First-principles data

| Crystal | Space group | System | Method | Remark | Result |
|---|---|---|---|---|---|
| Au3Sn6BiSb2 | C2/m | -0.75% uniaxial strain along [001] | PET-OMat-S (machine-learned potential) | - | mean atomic volume 26.8 Å³/atom |
| MgTi4InN2 | P-6m2 | - | DFT-LDA | - | near-Fermi-level density of states (DOS, window half-width ≈ 0.2 eV) 0.592 states/eV per atom |
| NaIF6 | R-3 | - | DFT (PBEsol) | - | formation energy per atom -1.90 eV atom⁻¹ |
| BiAuCa2 | Fm-3m | -1.5% biaxial strain parallel to (001) | revTPSS | - | strain energy per atom 4.198 meV/atom; average in-plane stress (tensile positive) -1.612 GPa |
| Sn2HfO6 | P-31m | lattice parameters set to HfPt2O6 values | r2SCANh | - | calculated minimum vertical band gap 5.098 eV |
| NiPtMo2 | P4/mmm | - | rMS-RPBEl | - | calculated band gap 0.00 eV |
| PtNi5 | P-6m2 | +1.5% biaxial strain in the (0001) plane | DFT (PBEsol) | without LO-TO splitting | highest phonon wavenumber at q = 0 (without LO–TO splitting) 293 cm-1 |
| PdCs2Te2 | Immm | - | r2SCAN meta-GGA | - | cell length a 4.096 angstrom; cell length b 8.430 angstrom; c 11.31 angstrom; density 5.337 g/cc; average nearest-neighbor distance 3.145 angstrom; average distance between Cs and its 17 nearest neighbours 4.286 angstrom |
| Sn2Ge2S3Te | Pm | - | DFT-LDA | - | electron effective mass m* 0.39 m_0 |
| ordered Zn0.5Cd0.5Se | P-4m2 | - | SCAN0 | doubtful: it includes the strain energy of another functional's geometry | formation energy referenced to the F-43m phases of ZnSe and CdSe 13.93 meV/atom |
| Ca4As2ClI | R-3m | - | HSE06 hybrid DFT | - | calculated band gap 2.26 eV |
| HgZn3O4 | P-4m2 | - | vdW-DF2 | - | elastic tensor component C44 33.95 GPa; ν_VRH 0.375; vL (polycrystal) 4.621 km s⁻¹; polycrystalline shear wave velocity 2.068 km s⁻¹; Debye temperature (elastic) 284.8 K |